Simulation summary

crystal & symmetry & case & theory & remark & magnetic moment [μB/atom] \\
\hline
PtFe3Ir3 & Cmcm, no. 63 & - & DFT (PBEsol) & - & 0.00 \\
ordered CrTeCl0.5I0.5 & Pmm2, no. 25 & - & hybrid DFT (HSE06) & - & 1.01 \\
RuNi & Pm-3m, no. 221 & keeping the NiCu lattice & r2SCAN+SOC & - & 0.00 \\
InAu2Ti & P4/mmm, no. 123 & - & DFT (r2SCAN) & - & 0.23 \\
GaCoFeV & F-43m, no. 216 & uniaxial strain ∥ [001]: -1.6% & MS1 & - & 0.25 \\
VCo2Si & Fm-3m & - & WC & - & 0.68 \\
CuSmO3 & Pm-3m, no. 221 & - & DFT (PBEsol) & - & 0.98 \\
PdCo3 & P-6m2, no. 187 & FM ordering & DFT (r2SCAN) & - & 1.46 \\
FeRu2LaO6 & R3, no. 146 & +2.4% (0001) biaxial strain & DFT (PBEsol) & - & 0.30 \\
CdMn2SSe2 & Imm2 & - & DFT (PBEsol) & not the ground state & 1.67 \\
Cr3FeAl4 & P4/mmm & - & LDA (VWN) & not the ground state & 1.00 \\
Fe2Si & P-3m1 & +1.6% uniaxial strain along [0001] & DFT (r2SCAN) & doubtful & 0.67 \\
CuPt4CoW2 & P4/mmm, no. 123 & - & DFT (PBEsol) & - & 0.26 \\
VLiCs2I6 & P-3m1, no. 164 & uniaxial strain ∥ [0001]: +3% & LAK & - & 0.20 \\
Pt3GdGe & P4mm, no. 99 & - & DFT (PBEsol) & - & 1.40 \\
W2V2STe7 & P3m1 & -1% biaxial strain in the (0001) plane & r2SCAN+rVV10 & - & 0.16 \\
CoPtAl2 & P21 & -0.75% uniaxial strain along [100] & hybrid DFT (HSE06) & - & 0.29 \\
CoFeSi & P63/mmc, no. 194 & - & EV93 & - & 0.80 \\
SrNiMnGe2 & I-4m2 & - & SCAN & - & 0.64 \\
VMn2Si & P4/mmm & +1.5% biaxial strain in the (001) plane & DFT (LDA) & - & 0.15 \\
InNi7O12 & Im-3 & - & DFT (PBEsol) & - & 0.01 \\
UFe2Ge2 & I4/mmm & +1% uniaxial strain along [001] & DFT (LDA) & - & 0.13 \\
Al2Ir3Mn & P-3m1, no. 164 & under 5 GPa pressure & PBEsol+SOC & - & 0.67 \\
FeCaOTe & P21/m, no. 11 & +2% (001) biaxial strain & hybrid DFT (HSE06) & - & 0.00 \\